r2SCAN gives intermetallic TiMnRuIr in F-43m a largest spin moment within a sphere of 3.78 μB.

r2SCAN gives intermetallic BaSr<sub>3</sub>Zn in Pm-3m an interband ε2 (0.5 eV) of 60, an interband ε2 (0.75 eV) of 35, an interband ε2 (1 eV) of 26, an interband ε2 (1.25 eV) of 16, an interband ε2 (1.5 eV) of 12 and an interband ε2 (2 eV) of 6.1.

r²SCAN+U predicts that B<sub>2</sub>CaMoO<sub>6</sub> in C2/c has a shear modulus of 48.3 GPa, a Young's modulus of 128 GPa, a Poisson ratio of 0.32, a density of 3.80 g/cm³, a hydrostatic bulk modulus of 110 GPa and a universal anisotropy index of 1.6.

r2SCAN predicts that AuP<sub>2</sub>Se<sub>3</sub>Y<sub>6</sub> in C2/m has a wavelength (dip in reflectance) of 530 nm and a reflectance (dip in reflectance) of 21 %.